DFT-PBEsol gives SnSi4C5 (I-4) a harmonic mean of the directional hole effective masses of 0.478 m_0, an isotropic shear modulus μ (Hill approximation) of 159.6 GPa, a polycrystalline Young's modulus (Hill) of 379.2 GPa, a C11 of 382.7 GPa and a C12 of 93.96 GPa.

DFT (LDA) predicts that caesium tetrafluoroaluminate (CsAlF4) (P4/mmm) (with the lattice vectors of RbAlF4) has a wavenumber of the lowest-lying optical phonon at the Brillouin zone centre (negative if imaginary) of 104.5 cm^-1.

DFT-PBEsol gives InTi4GeN2 (P-6m2) a heat of formation of -1.29 eV per atom.

DFT (LDA) gives PtCo3N (Pm-3m) an electronic density of states near the Fermi level (within about 0.2 eV) of 1.056 states/eV per atom, an electron spin polarization in an energy window around E_F of -68.83 % and a largest local magnetic moment (spin contribution) of 1.473 μ_B.

DFT (LDA) gives Si2Ge3C (Imm2) (at a pressure of 10 GPa) a volume of 15.9 Å³ per atom.

DFT-r2SCAN gives La3GaO6 (Cmc21) (at 12 GPa) a lattice constant a of 9.106 Å, a lattice parameter b of 11.49 Å, a lattice parameter c of 5.574 Å, a crystallographic density D_x of 6.633 g/cm3, a ⟨d_NN⟩ of 2.070 Å and an average La-site bond length (7 nearest neighbors) of 2.447 Å.

DFT-r2SCAN gives Ag3LiCs2F6 (C2) a wavenumber of the lowest-lying optical phonon at the Brillouin zone centre (negative if imaginary) of 25.58 cm^-1, an orientationally averaged electronic relative permittivity ε_r,∞ of 2.787 and an orientationally averaged refractive index in the long-wavelength limit of 1.669.

DFT (LDA) predicts that Cd2Sn2NAs3 (C2) (remark: doubtful: it includes the strain energy of another functional's geometry) has a heat of formation of 0.00 eV per atom.

PET-OMat-S (machine-learned potential) gives Ta2Nb2AsSb3 (Pmm2) a heat of formation of -0.15 eV per atom.

DFT-r2SCAN gives Nb2Mn (I4/mmm) a volume of 15.6 Å³ per atom.

mBEEF gives AlGaInSb3 (Cm) a harmonic mean of the directional hole effective masses of 0.090 m_0.

DFT-r2SCAN gives Al2NiTi (Cmcm) (with the lattice vectors of ScNiAl2) a ⟨d_NN⟩ of 2.477 Å and an average Ti-site bond length (13 nearest neighbors) of 2.979 Å.

BEEF-vdW gives ZnHg3S4 (Amm2) (on the lattice of ZnHg3Se4) a wavenumber of the lowest-lying optical phonon at the Brillouin zone centre (negative if imaginary) of -26.22 cm^-1.

r²SCANh predicts that SrSnSeO6 (P312) (on the lattice of CaSnSeO6) has a calculated band gap of 4.14 eV.

DFT-HSE06 gives delafossite PdCoO2 (R-3m) (at 10 GPa) an electronic density of states near the Fermi level (within about 0.2 eV) of 0.074 states/eV per atom.

mBJ predicts that Sb2S2Se (R-3m) (remark: doubtful) has a harmonic mean of the directional hole effective masses of 0.605 m_0.

DFT-r2SCAN gives LaZnAsO (R-3m) an average electron effective mass of 0.22 m_0.

HISS predicts that dicalcium germanate (Ca2GeO4) (Fddd) (with the lattice vectors of Sr2GeO4) has a calculated direct gap E_g,dir of 5.828 eV.

DFT-HSE06 gives plumbic oxide (PbO2) (I4_1/amd) (biaxial ε_∥ = +1.5%, (100) plane) a calculated direct gap E_g,dir of 1.139 eV.

PET-OMat-S (machine-learned potential) gives Cd3S2Se (R3m) a mean phonon thermal conductivity κ_ph at a temperature of 300 K of 6.662 W/(m·K), a κ_ph(300 K) perpendicular to the c axis of 6.703 W/(m·K), a c-axis lattice thermal conductivity at 300 K of 6.579 W/(m·K) and a directionally averaged lattice thermal conductivity at 300 K without isotope scattering of 6.840 W/(m·K).

DFT-PBEsol predicts that MnSr2O3 (Immm) (remark: without LO-TO splitting) has a highest phonon wavenumber at q = 0 (without LO–TO splitting) of 538 cm^-1.

DFT-PBEsol predicts that Cd2Sn2BiAs3 (C2) has an average Bi-site bond length (4 nearest neighbors) of 2.868 Å.

LDA+SOC predicts that CuZn2Au3Ni6 (C2/m) has a calculated band gap of 0.00 eV.

PET-MAD-S 1.6 (machine-learned potential) predicts that SnWHf (I4/mmm) (remark: without LO-TO splitting) has a highest phonon wavenumber at q = 0 (without LO–TO splitting) of 203 cm^-1.

DFT-r2SCAN gives InY3O (Pm-3m) a volume of 21.7 Å³ per atom.

DFT-PBEsol predicts that SrLaKF6 (P3) (remark: doubtful) has a harmonic mean of the directional hole effective masses of 2.062 m_0.

DFT-HSE06 predicts that CuLa3Ge3 (Imm2) (biaxial ε_∥ = -3%, (001) plane) has a calculated band gap of 0.00 eV.

DFT-r2SCAN predicts that GeSiO4 (P2/c) has an isotropic shear modulus μ (Hill approximation) of 185.8 GPa, a polycrystalline Young's modulus (Hill) of 460.3 GPa, a ν_VRH of 0.239, an isotropic aggregate V_P of 9.982 km s⁻¹ and a polycrystalline transverse sound velocity of 5.848 km s⁻¹.

r²SCAN+D3(BJ)+SOC predicts that InCuCl4 (I-4) has a volume of 25.5 Å³ per atom.

AK13 gives CsSbTeO6 (P312) a harmonic mean of the directional hole effective masses of 3.322 m_0.

DFT-PBEsol gives BaSiP2O8 (C2/m) (at a pressure of 1.5 GPa) a volume of 12.2 Å³ per atom.

DFT-r2SCAN gives Ni3CoS4 (P-43m) (remark: without LO-TO splitting) a highest phonon wavenumber at q = 0 (without LO–TO splitting) of 362 cm^-1.